{"compound": "FeIr2Al4", "space_group": "I4/mmm", "method": "r2SCAN-L", "formation energy [eV/atom]": -0.64}